{"compound": "Pd3Au2Bi", "space_group": "Cmmm", "method": "r²SCAN", "n(Pd 4d) per atom summed over filled states": 9.4, "centre of gravity of the occupied Pd 4d states with respect to the Fermi energy [eV]": -2.63, "n(Au 5d) per atom summed over filled states": 9.7, "centre of gravity of the occupied Au 5d states with respect to the Fermi energy [eV]": -4.35, "n(Bi 6s) per atom summed over filled states": 1.8, "centre of gravity of the occupied Bi 6s states with respect to the Fermi energy [eV]": -11.23}
{"compound": "triclinic Mn13Si2", "space_group": "P-1", "method": "r²SCAN", "n(Mn 3d) per atom summed over filled states": 5.7, "centre of gravity of the occupied Mn 3d states with respect to the Fermi energy [eV]": -3.02, "n(Si 3p) per atom summed over filled states": 3.5, "centre of gravity of the occupied Si 3p states with respect to the Fermi energy [eV]": -4.22}
{"compound": "cubic ZrNiRuAl", "space_group": "F-43m", "method": "r²SCAN", "n(Zr 4d) per atom summed over filled states": 3.1, "centre of gravity of the occupied Zr 4d states with respect to the Fermi energy [eV]": -3.07, "n(Ni 3d) per atom summed over filled states": 8.8, "centre of gravity of the occupied Ni 3d states with respect to the Fermi energy [eV]": -2.58, "n(Ru 4d) per atom summed over filled states": 7.5, "centre of gravity of the occupied Ru 4d states with respect to the Fermi energy [eV]": -2.62}
{"compound": "monoclinic NaAlGe2O6", "space_group": "C2/c", "method": "r²SCAN", "n(Al 3p) per atom summed over filled states": 0.7, "aluminum 3p band centre (filled states only, valence band top at zero) [eV]": -2.91, "n(Ge 4s) per atom summed over filled states": 0.5, "germanium 4s band centre (filled states only, valence band top at zero) [eV]": -7.14, "n(Ge 4p) per atom summed over filled states": 1.0, "germanium 4p band centre (filled states only, valence band top at zero) [eV]": -3.80}
{"compound": "tetragonal Nb6VZn", "space_group": "I4/mmm", "method": "r²SCAN", "n(Nb 4d) per atom summed over filled states": 4.3, "centre of gravity of the occupied Nb 4d states with respect to the Fermi energy [eV]": -1.84, "n(V 3d) per atom summed over filled states": 3.8, "centre of gravity of the occupied V 3d states with respect to the Fermi energy [eV]": -1.41, "n(Zn 3d) per atom summed over filled states": 9.9, "centre of gravity of the occupied Zn 3d states with respect to the Fermi energy [eV]": -7.22}
{"compound": "trigonal FePdSbO6", "space_group": "P-31c", "method": "r²SCAN+U", "n(Sb 5p) per atom summed over filled states": 1.0, "antimony 5p band centre (filled states only, valence band top at zero) [eV]": -5.17, "n(O 2p) per atom summed over filled states": 5.0, "oxygen 2p band centre (filled states only, valence band top at zero) [eV]": -3.13}
{"compound": "hexagonal Ba3MgGa3", "space_group": "P63/mmc", "method": "r²SCAN", "n(Ba 5p) per atom summed over filled states": 6.0, "centre of gravity of the occupied Ba 5p states with respect to the Fermi energy [eV]": -13.93, "n(Ga 4s) per atom summed over filled states": 1.4, "centre of gravity of the occupied Ga 4s states with respect to the Fermi energy [eV]": -5.71, "n(Ga 4p) per atom summed over filled states": 2.9, "centre of gravity of the occupied Ga 4p states with respect to the Fermi energy [eV]": -1.47}
{"compound": "tetragonal Sc5Mg2Rh2Ga", "space_group": "P4/mbm", "method": "r²SCAN", "n(Sc 3d) per atom summed over filled states": 1.9, "centre of gravity of the occupied Sc 3d states with respect to the Fermi energy [eV]": -1.69, "n(Rh 4d) per atom summed over filled states": 8.5, "centre of gravity of the occupied Rh 4d states with respect to the Fermi energy [eV]": -2.81, "n(Ga 4s) per atom summed over filled states": 1.3, "centre of gravity of the occupied Ga 4s states with respect to the Fermi energy [eV]": -6.31}
{"compound": "PtSi", "space_group": "R-3m", "method": "r²SCAN", "n(Pt 5d) per atom summed over filled states": 8.9, "centre of gravity of the occupied Pt 5d states with respect to the Fermi energy [eV]": -4.56, "n(Si 3p) per atom summed over filled states": 2.6, "centre of gravity of the occupied Si 3p states with respect to the Fermi energy [eV]": -4.82}
{"compound": "BiNi2Te3", "space_group": "R-3m", "method": "r²SCAN+rVV10", "n(Bi 6s) per atom summed over filled states": 1.9, "centre of gravity of the occupied Bi 6s states with respect to the Fermi energy [eV]": -11.06, "n(Bi 6p) per atom summed over filled states": 3.1, "centre of gravity of the occupied Bi 6p states with respect to the Fermi energy [eV]": -2.83, "n(Ni 3d) per atom summed over filled states": 8.8, "centre of gravity of the occupied Ni 3d states with respect to the Fermi energy [eV]": -2.57}
{"compound": "MoRuP2", "space_group": "P63/mmc", "method": "r²SCAN", "n(Mo 4d) per atom summed over filled states": 5.5, "centre of gravity of the occupied Mo 4d states with respect to the Fermi energy [eV]": -3.31, "n(Ru 4d) per atom summed over filled states": 7.4, "centre of gravity of the occupied Ru 4d states with respect to the Fermi energy [eV]": -3.06, "n(P 3p) per atom summed over filled states": 3.4, "centre of gravity of the occupied P 3p states with respect to the Fermi energy [eV]": -4.94}
{"compound": "monoclinic CaAgScSe3", "space_group": "P21/m", "method": "r²SCAN", "n(Ag 4d) per atom summed over filled states": 9.8, "silver 4d band centre (filled states only, valence band top at zero) [eV]": -4.46, "n(Sc 3d) per atom summed over filled states": 1.6, "n(Se 4p) per atom summed over filled states": 5.0, "selenium 4p band centre (filled states only, valence band top at zero) [eV]": -2.72}
{"compound": "hexagonal Y3Sc3CoIn2", "space_group": "P-62m", "method": "r²SCAN", "n(In 5s) per atom summed over filled states": 1.2, "centre of gravity of the occupied In 5s states with respect to the Fermi energy [eV]": -5.59, "n(In 5p) per atom summed over filled states": 2.7, "centre of gravity of the occupied In 5p states with respect to the Fermi energy [eV]": -1.55}
{"compound": "Tl4Ac3ScS8", "space_group": "R-3m", "method": "r²SCAN+rVV10", "n(Tl 6s) per atom summed over filled states": 1.9, "thallium 6s band centre (filled states only, valence band top at zero) [eV]": -4.39, "n(Tl 6p) per atom summed over filled states": 0.9, "n(Sc 3d) per atom summed over filled states": 1.5, "n(Ac 6d) per atom summed over filled states": 1.8, "n(Ac 5f) per atom summed over filled states": 0.5}
{"compound": "monoclinic C15H10CsNO5", "space_group": "P21", "method": "r²SCAN+rVV10", "n(Cs 5p) per atom summed over filled states": 6.0, "cesium 5p band centre (filled states only, valence band top at zero) [eV]": -6.20, "n(C 2p) per atom summed over filled states": 2.6, "carbon 2p band centre (filled states only, valence band top at zero) [eV]": -5.10, "n(O 2p) per atom summed over filled states": 4.7, "oxygen 2p band centre (filled states only, valence band top at zero) [eV]": -2.89}
{"compound": "trigonal TlScMo2O8", "space_group": "P-3m1", "method": "r²SCAN", "n(Tl 6s) per atom summed over filled states": 1.9, "thallium 6s band centre (filled states only, valence band top at zero) [eV]": -1.78, "n(Tl 6p) per atom summed over filled states": 0.4, "thallium 6p band centre (filled states only, valence band top at zero) [eV]": -2.48, "n(Sc 3d) per atom summed over filled states": 1.1, "scandium 3d band centre (filled states only, valence band top at zero) [eV]": -2.81}
{"compound": "triclinic Mg2HfVO6", "space_group": "P1", "method": "r²SCAN+U", "n(Hf 5d) per atom summed over filled states": 1.8, "hafnium 5d band centre (filled states only, valence band top at zero) [eV]": -4.59, "n(V 3d) per atom summed over filled states": 2.9, "vanadium 3d band centre (filled states only, valence band top at zero) [eV]": -3.62, "n(O 2p) per atom summed over filled states": 5.1, "oxygen 2p band centre (filled states only, valence band top at zero) [eV]": -3.58}
{"compound": "tetragonal Cr2AlSi3", "space_group": "P4mm", "method": "r²SCAN", "n(Cr 3d) per atom summed over filled states": 5.6, "centre of gravity of the occupied Cr 3d states with respect to the Fermi energy [eV]": -1.85, "n(Al 3p) per atom summed over filled states": 2.1, "centre of gravity of the occupied Al 3p states with respect to the Fermi energy [eV]": -4.59, "n(Si 3p) per atom summed over filled states": 2.7, "centre of gravity of the occupied Si 3p states with respect to the Fermi energy [eV]": -4.62}
{"compound": "rhombohedral Ti2GaC", "space_group": "R-3m", "method": "r²SCAN", "n(Ti 3d) per atom summed over filled states": 2.8, "centre of gravity of the occupied Ti 3d states with respect to the Fermi energy [eV]": -2.42, "n(Ga 4s) per atom summed over filled states": 1.2, "centre of gravity of the occupied Ga 4s states with respect to the Fermi energy [eV]": -6.04, "n(Ga 4p) per atom summed over filled states": 2.3, "centre of gravity of the occupied Ga 4p states with respect to the Fermi energy [eV]": -2.62}
{"compound": "Y3GaC3", "space_group": "Pmma", "method": "r²SCAN", "n(C 2p) per atom summed over filled states": 3.2, "centre of gravity of the occupied C 2p states with respect to the Fermi energy [eV]": -3.91}
{"compound": "monoclinic LaTi3O7", "space_group": "P21/m", "method": "r²SCAN+U", "n(La 5d) per atom summed over filled states": 1.0, "lanthanum 5d band centre (filled states only, valence band top at zero) [eV]": -5.17, "n(La 4f) per atom summed over filled states": 0.2, "lanthanum 4f band centre (filled states only, valence band top at zero) [eV]": -4.15, "n(Ti 3d) per atom summed over filled states": 2.0, "titanium 3d band centre (filled states only, valence band top at zero) [eV]": -5.22}
{"compound": "cubic Rh2NbIn", "space_group": "Fm-3m", "method": "r²SCAN", "n(In 5p) per atom summed over filled states": 2.3, "centre of gravity of the occupied In 5p states with respect to the Fermi energy [eV]": -3.90}
{"compound": "BaHfCuAs3", "space_group": "Cmcm", "method": "r²SCAN", "n(Ba 5p) per atom summed over filled states": 6.0, "centre of gravity of the occupied Ba 5p states with respect to the Fermi energy [eV]": -13.70, "n(Hf 5d) per atom summed over filled states": 2.8, "n(Cu 3d) per atom summed over filled states": 9.7, "centre of gravity of the occupied Cu 3d states with respect to the Fermi energy [eV]": -3.36, "n(As 4s) per atom summed over filled states": 1.7}
{"compound": "orthorhombic Zr3Ni", "space_group": "Pnma", "method": "r²SCAN", "n(Zr 4d) per atom summed over filled states": 3.1, "centre of gravity of the occupied Zr 4d states with respect to the Fermi energy [eV]": -1.60, "n(Ni 3d) per atom summed over filled states": 8.8, "centre of gravity of the occupied Ni 3d states with respect to the Fermi energy [eV]": -2.59}